Simulation summary

When the Au3Cs2 (100) surface (space group Immm) is calculated with r²SCAN+rVV10, the vacuum work function is 2.41 eV.
We ran r²SCAN+rVV10 on InScTe3 (space group Cmc2_1) and found that its calculated density is 5.46 g cm⁻³, its energy above the lowest-energy combination of other phases is 18 meV atom⁻¹ and its cohesive energy of the solid is 3.79 eV per atom.
When Zr3C2Cl2 (space group P-3m1) is calculated with DFT-PBEsol, the formation enthalpy is -1.42 eV per atom.
We ran r²SCANh on Ga2GeS (space group I-42d) and found that its computed energy band gap is 1.71 eV.